Simulation summary

DFT-r2SCAN predicts that Au7Ag2Cu2 [Imm2] has an electronic density of states at the Fermi level N(E_F) of 0.26 per eV per atom.
DFT-r2SCAN gives ScMgAuIn [F-43m] an electronic density of states at the Fermi level N(E_F) of 0.31 per eV per atom.
DFT-r2SCAN predicts that Ir2Mg2Ge [C2/c] has an electronic density of states at the Fermi level N(E_F) of 0.15 per eV per atom.
DFT-r2SCAN gives Ca3Ag4Sn2 [C2/m] an electronic density of states at the Fermi level N(E_F) of 0.54 per eV per atom.
DFT-r2SCAN predicts that Zn3RuY10 [P6_3/mmc] has an electronic density of states at the Fermi level N(E_F) of 0.78 per eV per atom.
DFT-r2SCAN predicts that Au3Ag2La2 [Cmcm] has an electronic density of states at the Fermi level N(E_F) of 0.54 per eV per atom.
DFT-r2SCAN gives CuCaSi [P6_3/mmc] an electronic density of states at the Fermi level N(E_F) of 0.62 per eV per atom.
DFT-r2SCAN gives Al4Pd2YCa [Amm2] an electronic density of states at the Fermi level N(E_F) of 0.46 per eV per atom.
DFT-r2SCAN predicts that Ru5VTi6 [Immm] has an electronic density of states at the Fermi level N(E_F) of 0.40 per eV per atom.
DFT-r2SCAN gives Mg2HfRh4Sn [P4/mmm] an electronic density of states at the Fermi level N(E_F) of 0.26 per eV per atom.
r²SCAN+rVV10 predicts that La6Sb3As2Te [C2/m] has an electronic density of states at the Fermi level N(E_F) of 0.22 per eV per atom.
DFT-r2SCAN predicts that Sc3Co2ZnIn3 [P-6] has an electronic density of states at the Fermi level N(E_F) of 0.72 per eV per atom.